compound, space group, case, functional, remark, result
YPtSi, Pnma, -, DFT (r2SCAN), -, mean atomic volume 19 Å³ per atom
AlAsO4, I-4, -, DFT (r2SCAN), -, magnetic moment 0.0 μB/atom
Li4Ni3Mn5O16, P2/m, -, r²SCAN+U, -, elastic shear modulus 62 GPa; Young modulus 162 GPa
SnGe4Te4Se, R3m, -, HSE06+D3, -, magnetic moment 0.0 μB/atom
Ni3(AsO4)2, Cmce, -, r²SCAN+U, -, noncollinear stabilization energy relative to the most stable collinear configuration 0.0 meV per magnetic atom; stabilisation energy of non-collinear magnetic order at fixed crystal structure 0.0 meV per magnetic atom; E(lowest coplanar or collinear) − E(noncoplanar) 0.0 meV per magnetic atom; stabilisation energy of the lowest-energy order found (collinear or non-collinear) with respect to the candidate's own magnetic order 1.6 meV per magnetic atom; resultant moment per magnetic site with spin orientations relaxed 0.00 μ_B; magnetization allowing for noncollinear spins 0.00 T
Fe3Pt13, Amm2, -, DFT (r2SCAN), -, mean atomic volume 15 Å³ per atom
Sc2Zr3N4, P-3m1, -, DFT (PBEsol), the magnetic order is undecided, maximum local magnetic moment 0.05 μ_B; magnetization 0.04 T; magnitude of the spin polarization at the Fermi level 32 %
Cs2Mg3Te4, Ibam, -, r²SCANh, -, calculated band gap 3.6 eV
Ni2V4O9, P1, -, r²SCAN+U, -, compression modulus 204 GPa
chalcostibite CuSbS2, Pnma, "temperature: 600, carriers: electrons, doping: 19", DFT (r2SCAN), -, "AMSET-calculated n-type mobility at 600 K along the axis with the second-highest mobility 18 cm²/(V s); polar optical phonon (POP) fraction of intrinsic electron scattering at 600 K 82 %; inverse electron lifetime due to polar phonons in the impurity-free crystal at 600 K 131.0 per ps; μ_e (n = 10¹⁹ cm⁻³, 600 K, AMSET) 15 cm²/(V s); electron conductivity σ_n at 600 K (10¹⁹ electrons/cm³, AMSET) 24 S/cm; maximum n-type power factor along the best axis at 600 K (AMSET) 53.5 μW/(cm K²)"
La3HfO, Pm-3m, -, r²SCAN+rVV10, -, mean atomic volume 26 Å³ per atom
RuRh4, R-3m, -, DFT (r2SCAN), -, "rms group velocity of electrons at the Fermi energy 5.65 10⁵ m/s; ω_p (E ∥ a) 9.12 eV; ω_p,b 9.12 eV; plasma frequency along the c axis 6.95 eV"